Crystal; Symmetry; System; Functional; Theoretical energy gap [eV]
Na2PbI4; Cmmm; +1.2% biaxial strain in the (001) plane; PBEsol+D3(BJ); 2.84
LuInF4; C2/c; -; HSE06; 3.78
La2Rh; Fm-3m; -; HSE06; 0.00
tetragonal KN3; I4/mcm; -2% uniaxial strain along [100]; DD-r²SCANH; 7.68
Li2SiSeS2; Cc; -; LC-ωPBE; 9.05
Rb2InBiBrCl5; P1; -; GW (G₀W₀@PBE); 3.64
Sr2CaPbTe4; P2/m; [001] axis strained by +1.5%, remaining dimensions unchanged; BEEF-vdW; 2.13
Ti2Mo2C3; C2/m; -; OFR2; 0.00